InCdSbSe (R3m)
functional: r2SCAN+rVV10
hole mass (in the ab plane): 0.26 m_e
hole mass (along c): 2.1 m_e

CrCaO₃ (P-1)
functional: r2SCAN+U
hole mass (at 18° from [1−10]): 2.3 m_e
hole mass (at 17° from the normal to the ab plane): 2.8 m_e
hole mass (at 7° from [110]): 13 m_e

LaAl3O6 (C2/c)
functional: r2SCAN
hole mass (at 11° from a): 1.8 m_e
hole mass (at 11° from the normal to the ab plane): 2.9 m_e
hole mass (along b): 11 m_e

C₄H₆AgN₃ (I-42d)
functional: r2SCAN+rVV10
hole mass (in the ab plane): 16 m_e
hole mass (along c): 2.3 m_e

C₂H₇IN₆ (Pna2₁)
functional: r2SCAN+rVV10
hole mass (along c): 1.1 m_e
hole mass (along a): 35 m_e

NbRb₂I₂Cl₄ (Fmmm)
functional: r2SCAN+rVV10
hole mass (along b): 8.7 m_e
hole mass (along c): 11 m_e

C₁₀H₆AgNO₂ (P-1)
functional: r2SCAN+rVV10
hole mass (along b): 2.9 m_e

C₁₂H₁₆K₂N₁₂O₁₆Zn (C2/m)
functional: r2SCAN+rVV10
hole mass (along b): 7.3 m_e
hole mass (at 8° from a): 12 m_e

RbCaPO4 (P21/m)
functional: r2SCAN
hole mass (along b): 8.6 m_e
hole mass (normal to the bc plane): 9.4 m_e
hole mass (along c): 26 m_e

TmFrO₂ (P6₃/mmc)
functional: r2SCAN
hole mass (in the ab plane): 2.6 m_e
hole mass (along c): 0.58 m_e

C₈H₂CdCl₂O₄ (P2₁/c)
functional: r2SCAN+rVV10
hole mass (along c): 3.5 m_e
hole mass (along b): 7.9 m_e

C₂₈H₂₆N₄O₁₀S₂ (P-1)
functional: r2SCAN+rVV10
hole mass (at 10° from [110]): 3.1 m_e
hole mass (at 21° from the normal to the bc plane): 5.5 m_e
hole mass (at 3° from the normal to the ab plane): 35 m_e

Ag₂OF₃ (P-1)
functional: r2SCAN+rVV10
hole mass (at 16° from [01−1]): 4.8 m_e
hole mass (at 17° from a): 8.5 m_e
hole mass (at 13° from [111]): 32 m_e

GaCsSe₂-mC64
functional: r2SCAN+rVV10
hole mass (along b): 0.92 m_e
hole mass (along a): 0.92 m_e

C5H17N2NaO11P2 (P-1)
functional: r2SCAN+rVV10
hole mass (along a): 4.0 m_e

PuMgRbTe₃ (P2₁/m)
functional: r2SCAN+rVV10
hole mass (along b): 0.25 m_e

Ba₃Mo₂O₁₈P₄ (P-1)
functional: r2SCAN+U
hole mass (along a): 4.8 m_e

Mn5Si3O12 (I41/a)
functional: r2SCAN+U
hole mass (in the ab plane): 15 m_e
hole mass (along c): 28 m_e

C₁₂H₂₄Br₂FeN₂₄O₆ (P-1)
functional: r2SCAN+rVV10
hole mass (at 11° from [110]): 7.0 m_e
hole mass (at 10° from [1−10]): 43 m_e

CdTlTeBr (P3m1)
functional: r2SCAN+rVV10
hole mass (in the ab plane): 1.3 m_e
hole mass (along c): 0.53 m_e

Ta₂AmO₇ (C2/m)
functional: r2SCAN
hole mass (along b): 8.0 m_e
hole mass (at 14° from c): 9.8 m_e
hole mass (at 14° from the normal to the bc plane): 11 m_e

YScO₄ (Cm)
functional: r2SCAN
hole mass (normal to the bc plane): 1.1 m_e
hole mass (along b): 2.6 m_e
hole mass (along c): 8.8 m_e

BaBePO₄F (Cc)
functional: r2SCAN
hole mass (at 4° from a): 7.6 m_e
hole mass (along b): 9.7 m_e
hole mass (at 4° from the normal to the ab plane): 25 m_e

U₂ScNa₃N₆ (C2/m)
functional: r2SCAN
hole mass (along b): 1.1 m_e
hole mass (at 5° from a): 1.3 m_e
hole mass (at 5° from the normal to the ab plane): 2.7 m_e